## TiIrSi (Pnma), dilute Mg solute
r2SCAN meta-GGA results
heat of solution of Mg on Ti's site: -0.45 eV
heat of solution of Mg on Ti's site at saturation: 0.36 eV
change of volume by one atom of Mg on Ti's site: 2.3 Å³